First-principles data

B2O6S (No. 14), (001) surface / r²SCAN+rVV10 / surface energy σ: 0.22 J/m^2
Hg2Se3Zn (No. 9), (22-1) surface / r²SCAN+rVV10 / surface energy σ: 0.43 J/m^2
YInP2 (P3m1), (11-20) surface / r²SCAN+rVV10 / surface energy σ: 0.94 J/m^2
ScZrNbAl3 (R3m), (10-11) surface / DFT (r2SCAN) / surface energy σ: 1.78 J/m^2
nickel digermanide (No. 127), (201) surface, treated as non-magnetic / DFT (r2SCAN) / surface energy σ: 0.89 J/m^2
N4YZr3 (No. 221), (310) surface / DFT (LDA) / surface energy σ: 2.11 J/m^2
Li6MgZnP (P3m1), (0001) surface / DFT (r2SCAN) / surface energy σ: 0.54 J/m^2
PtBe (P4/mmm), (001) surface / DFT (r2SCAN) / surface energy σ: 1.68 J/m^2
Hf2ON2 (Pnma), (110) surface / DFT (r2SCAN) / surface energy σ: 1.04 J/m^2
Ba4Sb2Te (No. 122), (321) surface / DFT (r2SCAN) / surface energy σ: 0.52 J/m^2
I5SnY (No. 12), (001) surface / DFT (r2SCAN) / surface energy σ: 0.02 J/m^2
Rh2O3(II)-type alumina, (211) surface / DFT (r2SCAN) / surface energy σ: 1.84 J/m^2; vs experimental value: Al2O3 (phase not stated): mean surface energy = 0.905 J/m² (polycrystal)